{"formula": "La₈P₃NS₃", "sg": "R-3m", "xc": "PBEsol", "volume per atom [Å³/atom]": 26}
{"formula": "Sr₂Pd₂CuGe₃", "sg": "Pm", "xc": "r2SCAN", "volume per atom [Å³/atom]": 21}
{"formula": "ordered Hf₀.₇₅Ti₀.₂₅Se₂", "sg": "R-3m", "xc": "HSE06+D3", "volume per atom [Å³/atom]": 25}
{"formula": "La₂Sc", "sg": "Immm", "xc": "PET-OMat-S (machine-learned potential)", "volume per atom [Å³/atom]": 33}
{"formula": "Cd3Zn2Te3Se2", "sg": "Cm", "xc": "WC", "volume per atom [Å³/atom]": 29}
{"formula": "CrRh₂Te₄", "sg": "C2/m", "xc": "PBEsol", "volume per atom [Å³/atom]": 22}
{"formula": "scandium(III) selenide (Sc₂Se₃)", "sg": "P-3m1", "xc": "r²SCAN+D3(BJ)", "volume per atom [Å³/atom]": 24}
{"formula": "ordered FeCoPd₂As₁.₅P₀.₅", "sg": "Fmm2", "xc": "PBEsol", "volume per atom [Å³/atom]": 13}
{"formula": "IrRhNi₂Al₄", "sg": "P4/mmm", "xc": "r2SCAN", "volume per atom [Å³/atom]": 13}
{"formula": "Zr4GaCo", "sg": "I422", "xc": "r²SCAN+rVV10", "volume per atom [Å³/atom]": 19}
{"formula": "CaCd2", "sg": "P63/mmc", "xc": "PBEsol", "volume per atom [Å³/atom]": 24}
{"formula": "NbMn₄P₂", "sg": "P4₂/mnm", "xc": "MACE-MPA-0 (machine-learned potential)", "volume per atom [Å³/atom]": 12}